{"compound": "baddeleyite-type HfO2", "system": "Cu(i)–N(O) pair, charge -1, spin 1/2, on the O site with 4 Hf at a mean 2.20 Å, about C1 symmetry, nucleus: Hf with 7 O at 2.09 to 2.24 Å and 1 Cu at 2.72 Å, 2.72 Å from the atom with the most spin", "method": "HSE06", "remark": "hardly checked against measurements for such a metal; this charge is never the stable one; the orbital term is left out, and may be large; the isotropic part lacks core polarization", "smallest-magnitude principal value of the ¹⁷⁷Hf hyperfine tensor [MHz]": 3.84, "hafnium-177 hyperfine interaction tensor eigenvalue with the middle absolute value [MHz]": -6.09, "largest-magnitude principal value of the ¹⁷⁷Hf hyperfine tensor [MHz]": -8.87}